Simulation summary

At the r²SCAN on r²SCAN+rVV10 geometries level, a free-standing (110) film of 10 cation layers cut from rock salt (Fm-3m) GaN (bare) (remark: not checked against measurements) shows an energy of the crystal that it was cut from relative to the bulk wurtzite (P63mc) phase of 929.5 meV per cation.

At the PBE0-D3(BJ)//ωB97X-D3(BJ) level, dissociative electron attachment to gas-phase TaF4(NH2) forming NH2⁻ and TaF4 (remark: not checked against measurements) shows a thermochemical threshold at 0 K of 3.59 eV.